H2O + SiH2(OH)(SiH3) → SiH(OH)2(SiH3) + H2 (in water), undissociated molecules at 1 mol/L in pure water, no explicit solvent by PBE0-D3(BJ)/SMD//B3LYP-D4 (remark: checked against only a few measurements) => ΔG of reaction (25 °C) -70.6 kJ mol⁻¹
aqueous [Zr(H3SiO4)2(OH)3(H2O)]⁻, distorted octahedral, singlet, ligand bound by 2 O, protonated at O ×6; ligand, in any protonation state: silicate by B3LYP-D4/C-PCM with no outer waters => oxygen–hydrogen bond length for the most positive hydrogen 0.969 Å, zero-point vibrational energy (ZPVE) 416.2 kJ mol⁻¹, CN of Zr 6
LaAlO3 (amorphous), one Ne atom by r2SCAN on r2SCAN+rVV10 geometries (remark: not checked against measurements; a learned potential made the glass; in some cells a structure isn't fully relaxed, or a lower site may be missing) => E_sol (most stable site, vs. free gas, < 0 if bound, median of 5 cells) 0.40 eV
H2O2* → 2 OH* over rhodium(111) bearing 1.9 (EtCp) per nm², 1.57 nm² cell by rev-vdW-DF2 => d_TS(O–O) of the breaking bond 1.61 Å, modulus of the imaginary harmonic frequency of the transition structure on a rigid slab 342 cm^-1, net Bader charge of the adsorbate at the transition state -0.20 e, change in forward activation energy on including zero-point energy -0.03 eV
CaF2(111), reaction Ca* + 2 F* + 2 C2H6(g) → Ca vacancy + Ca(C2H5)2(g) + 2 HF(g) at a top Ca atom (originally bonded to 7 F), 1.52 nm² cell by RPBE//r2SCAN+rVV10 (remark: r2SCAN+rVV10 missed its lab check on which materials etch) => ΔE_rxn per atom removed (overall reaction) 10.51 eV
Y/Ta co-substituted Pca2₁ HfO2 (Y on 6.25% of cation sites, Ta on 6.25% of cation sites), clamped to the polar phase's (001) plane at 0% biaxial strain, in its own lowest orientation, one quasi-random Hf28Y2Ta2O64 cell by DFT (LDA) (remark: not checked against measurements) => ΔE relative to the polar Pca2_1 film 0.0 meV per formula unit
amorphous In-Ga-Zn oxide (In:Ga:Zn = 1:2:1), O atom (bonded to 1 Ga and 2 Zn; 2.97 Å from the defect) at an O vacancy (charge 0; the missing O was bonded to 2 Ga and 2 Zn; nearest metals Ga at 1.3 Å, Zn at 1.8 Å, Zn at 2.0 Å, Ga at 2.4 Å and Ga at 3.2 Å) by LAK on r2SCAN geometries (remark: such values missed their lab check; a learned potential made the glass; includes a lasting rearrangement of the glass) => ¹⁷O quadrupole coupling C_Q (eQV_zz/h) 4.39 MHz
diffusion of the Cu self-interstitial along the coincidence interface of Al-terminated θ-CuAl2(001) with N-terminated WC-type TaN(0001), matched at 3:15 surface cells, rotated by 15°, TaN strained by 0.1% and -3.7% by DFT-PBEsol (remark: the same calculation in r2SCAN missed its lab check; an idealized interface) => migration barrier along [010] 1.19 eV, migration barrier along [-100] 1.19 eV, migration barrier along the easiest direction, referenced to bulk 0.51 eV, migration barrier in the easiest direction minus the bulk's, plus the segregation energy -0.77 eV